1. Cd4SSe2Te (Pm): PBE+D3 calculated min. direct gap 0.466 eV
2. SnSe2O6 (Pa-3), uniaxial strain ε = +1.5% along [001]: LAK calculated min. direct gap 4.149 eV